Calculated properties

r2SCAN+SOC predicts that neutral interstitial Rh (Rh$_{i}$) in BaRhAl$_{6}$ [P4/mmm, no. 123] (32-atom supercell) has a DOS within ~0.4 eV of E$_{F}$ of 0.376 states/eV per atom.

HSE06 predicts that a Pd atom occupying a Ni lattice site (PdNi) in Mo$_{3}$Ni [Pm$\bar{3}$n, no. 223] (1 out of 8) has a DOS within ~0.4 eV of E$_{F}$ of 0.751 states/eV per atom.

vdW-DF-cx gives a neutral Ti monovacancy (VTi) (6-fold site) in Ti$_{10}$CuSb$_{5}$ [C2, no. 5] (32-atom supercell) a DOS within ~0.4 eV of E$_{F}$ of 1.071 states/eV per atom.

rev-vdW-DF2 predicts that Nb$_{3}$Ni [Pm$\bar{3}$n, no. 223] has a DOS within ~0.4 eV of E$_{F}$ of 1.158 states/eV per atom.